According to r²SCAN with HSE06 band edges, the Oᵢ defect in InGaO₃ [R3̄, no. 148] has a transition level (0/-2) above E_v of 3.21 eV and a transition level (0/-2) below E_c of 0.21 eV.
At the r²SCAN+rVV10 level, the (010) facet of AgGaTeSe [Cc, no. 9] (GaSe-terminated, with AgTe beneath) shows a γ_surf of 0.43 J/m^2.
At the HSE06 hybrid DFT level, Ag on In's site in AgInS2 [Pna21] (remark: further charges may be stable) shows an acceptor level (0/-1) above E_v of 0.39 eV, an acceptor level (0/-1) below E_c of 1.22 eV, a double acceptor level (-1/-2) above E_v of 1.10 eV and a double acceptor level (-1/-2) below E_c of 0.51 eV.
According to r²SCAN with HSE06 band edges, O on Se's site in GeIrSe [P21] (site 2a at 0.34 0.26 0.94) has an acceptor level (0/-1) above E_v of 1.18 eV, an acceptor level (0/-1) below E_c of 0.17 eV, a double acceptor level (-1/-2) above E_v of 1.20 eV and a double acceptor level (-1/-2) below E_c of 0.15 eV.